DFT results

transition-state theory on r2SCAN+rVV10 gives the reaction Si-O + HCl → Si-Cl + H-O of one molecule with one Si-O bond in OSG network (SiCOH) of composition Si$_{22}$C$_{22}$O$_{33}$H$_{66}$ with as many CH3 groups as silicon atoms (at one 1.63 Å bond picked as typical, with the attacked Si bonded to 3 O and 1 C, and the leaving O to 2 Si at an angle of 133° to the bond) (remark: not checked against measurements; the glass is a bond-switching model; rough, as the saddle's unstable mode wasn't resolved; no tunnelling or back reaction) a common logarithm of the preexponential factor A in s⁻¹ (T = 25 °C, zero-point contribution included) of 11.2, a log10 of the reaction rate constant k in s⁻¹ at 400 °C, starting from the molecular precursor state beside the bond of 2.2, a log10 of the reaction rate per bond in s⁻¹ at 400 °C, in equilibrium with the gas at 1 bar of -4.8, a common logarithm of the preexponential factor A in s⁻¹ (T = 400 °C, zero-point contribution included) of 11.7, a log10 of the reaction rate constant k in s⁻¹ at 900 °C, starting from the molecular precursor state beside the bond of 6.4 and a log10 of the reaction rate per bond in s⁻¹ at 900 °C, in equilibrium with the gas at 1 bar of -0.5.